r²SCAN+rVV10 with HSE06 band edges predicts that R-3m PtCoO2(01-12) on Pmn21 Cu2MgSiS4(110) (remark: this method failed a lab check: a barrier's change between two metals on one substrate) has an Ec − EF at the interface of 1.75 eV and an EF − Ev at the interface of 1.35 eV.

r²SCAN+rVV10 gives a fcc Cu(111)/monoclinic Y2Si2O7(110) stack (remark: this method failed a lab check: work of separation) a W_sep of 0.897 J m-2.

hybrid DFT (HSE06) gives In2AlN3 [Cmc21] a computed energy band gap of 1.8 eV.

r²SCAN with HSE06 band edges gives CrCu on a-ZrO2 (remark: a learned potential made the glass; doubtful) an EF − Ev at the interface of 3.86 eV.